With r2SCAN, we obtain for NiPd$_{4}$Pt (C2/m, monoclinic) a stiffness coefficient c$_{44}$ of 50.8 GPa, a stiffness coefficient c$_{55}$ of 50.5 GPa, a stiffness coefficient c$_{66}$ of 84.0 GPa, a stiffness coefficient c$_{15}$ of 20.5 GPa, a stiffness coefficient c$_{25}$ of -23.2 GPa and a stiffness coefficient c$_{35}$ of 6.0 GPa.
Calculations on VMnAs (P4/nmm, tetragonal) with r2SCAN yield a stiffness coefficient c$_{11}$ of 136 GPa, a stiffness coefficient c$_{12}$ of 115 GPa, a stiffness coefficient c$_{13}$ of 59.3 GPa, a stiffness coefficient c$_{33}$ of 281 GPa, a stiffness coefficient c$_{44}$ of 56.1 GPa and a stiffness coefficient c$_{66}$ of 92.4 GPa.